First-principles data

HSE06 on r2SCAN geometries predicts that a Zn atom (bonded to 4 O at 1.88 to 2.05 Å) in amorphous Ga-Zn-O with Ga:Zn = 1:1 (non-defective cell, melt-quench realization 3) (remark: such values missed their lab check; a learned potential made the glass) has a QCC C_Q for Zn-67 of 16.9 MHz.